amorphous In-Ga-Zn-O (In:Ga:Zn = 5:1:3), In atom (bonded to 6 O; 2.52 Å from the defect) at interstitial H (charge -1; as a hydroxyl; nearest metals In at 2.3 Å, Zn at 2.5 Å, In at 2.5 Å, In at 2.7 Å and Zn at 3.0 Å)
functional: HSE06 on r2SCAN geometries
remark: such values missed their lab check, which had only other elements; a learned potential made the glass; metals trap two of the electrons, and in HSE06 such forms are almost never as stable as charge +1; includes a lasting rearrangement of the glass
C_Q (e²qQ/h) of ¹¹⁵In: 204 MHz

amorphous ternary oxide containing indium and zinc in a mole ratio of 2 to 1, In atom (bonded to 5 O; 3.03 Å from the defect) at interstitial H (charge +1; as a hydroxyl; nearest metals In at 2.6 Å, In at 2.6 Å, In at 2.7 Å, Zn at 2.8 Å and Zn at 2.9 Å)
functional: r²SCAN
remark: such values missed their lab check, which had only other elements; a learned potential made the glass
C_Q (e²qQ/h) of ¹¹⁵In: 93 MHz
asymmetry parameter η of the electric field gradient tensor: 0.27